Simulation summary

PBEsol on r²SCAN+rVV10 geometries gives an unsupported 8-cation-layer (101) slab cleaved from ferroelectric o-Hf₀.₅Zr₀.₅O₂ (Pca21) (polar axis c, Hf and Zr in alternate planes, with 1 × (O replaced by N on the positive face and O replaced by F on the negative face) per 37 Å² cell) (remark: not checked against measurements; the bare film is only metastable) an energy change from the bare film (per pair of charges put on the faces, taking up HF and NH3 and giving off H2O, negative if favorable) of -0.309 eV.

HSE06 on r²SCAN+rVV10 geometries gives an unsupported 8-cation-layer (011) slab cleaved from ferroelectric o-ZrO₂ (Pca21) (polarization along c, 2 OH⁻ adsorbed on the positive surface and 2 H⁺ on the negative surface per 38 Å² cell) (remark: not checked against measurements; includes the effect of the field from its faces' net charge; the bare film is only metastable; it may have no barrier to the lower form; only metastable) a total-energy change per pair of compensating surface charges, relative to the bare film, with H₂O consumed (negative if favored) of -1.346 eV.